DFT results

When C14H11N3O4 (P21) is calculated with r2SCAN+rVV10, the energy spacing of the two uppermost valence bands is 0.00 eV. We ran r2SCAN on Ga4SnO8 (C2/m) and found that its energy spacing of the two uppermost valence bands is 0.15 eV. When C16H26Cl4N2O8Pt (P-1) is calculated with r2SCAN+rVV10, the energy spacing of the two uppermost valence bands is 0.04 eV. When Cu2HgSiTe2S2 (C2) is calculated with r2SCAN, the energy spacing of the two uppermost valence bands is 0.08 eV.